Computed values

formula, symmetry, case, method, result
TlIn5S7, No. 11, -, r2SCAN+rVV10, r2SCAN Boltzmann-transport lattice thermal conductivity κl along the best-conducting direction at 300 K 1.40 W/(m·K)
Na2ZnGeO4, P2/m, "temperature: 300, grain: 20", r²SCAN, "r2SCAN Boltzmann-transport lattice thermal conductivity κl along the best-conducting direction at 300 K 8.26 W/(m·K); average LTC at 300 K excluding isotope scattering, from r2SCAN Boltzmann transport calculations 6.61 W/(m·K); four-phonon scattering fraction for heat-carrying modes at 300 K from the Boltzmann transport equation with r2SCAN 9.3 %; phonon mean free path at 50% cumulative lattice thermal conductivity at 300 K (BTE, r2SCAN) 18.4 nm; κph,a (300 K, r2SCAN BTE) 6.58 W/(m·K); lattice thermal cond. κ_latt ∥ b (T = 300 K, r2SCAN, Boltzmann eq.) 8.26 W/(m·K)"